First-principles data

## HfCu2P2 (space group P-3m1), neutral Va_{P} center, μ_P at the P-rich limit
r²SCAN results
formation enthalpy: 2.63 eV

## chalcopyrite CGSe (space group I-42d), neutral Va_{Cu} center, μ_Cu at the Cu-rich limit
r²SCAN results
formation enthalpy: 0.19 eV

## SrPd2P4 (space group Fddd), neutral Va_{Pd} center, μ_Pd at the Pd-rich limit
r²SCAN results
formation enthalpy: 1.39 eV

## MgAg2Zn (space group Fm-3m), neutral Va_{Ag} center, μ_Ag at the Ag-rich limit
r²SCAN results
formation enthalpy: 0.20 eV

## MgPdGa (space group P-62m), neutral Va_{Pd} center, 2d position, fractional coordinates 1/3, 2/3, 0.5, palladium-rich environment
r²SCAN results
formation enthalpy: 1.87 eV

## AsPO5 (space group P212121), neutral Va_{As} center, μ_As at the As-rich limit
r²SCAN results
formation enthalpy: 10.44 eV

## arsenopyrite-type RuSbTe, neutral Va_{Te} center, μ_Te at the Te-rich limit
r²SCAN results
formation enthalpy: 3.90 eV

## Ta2NbRh9 (space group P4/mmm), neutral Va_{Nb} center, μ_Nb at the Nb-rich limit
r²SCAN results
formation enthalpy: 4.32 eV

## Ba2AgZn4Ga3 (space group P-4m2), neutral Ag vacancy, Ag-rich
r²SCAN results
formation enthalpy: 0.55 eV

## Sr6YRh(BO3)6 (space group R-3), neutral Va_{O} center, 18f site at (0.04, 0.16, 0.39), O-rich conditions
r²SCAN results
formation enthalpy: 4.53 eV

## SrTi4O8 (space group P-1), neutral Va_{Sr} center, μ_Sr at the Sr-rich limit
r²SCAN+U results
formation enthalpy: 4.49 eV

## CrVMoO7 (space group P-1), neutral Cr vacancy, Cr-rich
r²SCAN+U results
formation enthalpy: 9.32 eV

## IrS2 (space group Pnma), neutral S vacancy, site 4c at 0.49 0.25 0.72, S-rich
r²SCAN results
formation enthalpy: 2.36 eV

## SrAl2(PO4)2F2 (space group P212121), neutral Va_{F} center, 4a site (0.21, 0.26, 0.46), F-rich conditions
r²SCAN results
formation enthalpy: 7.01 eV

## Mn2VF6 (space group P42/mnm), neutral Va_{Mn} center, μ_Mn at the Mn-rich limit
r²SCAN+U results
formation enthalpy: 2.37 eV

## cadmium(II) telluride (CdTe) (space group P6422), neutral Va_{Cd} center, μ_Cd at the Cd-rich limit
r²SCAN+rVV10 results
formation enthalpy: 2.09 eV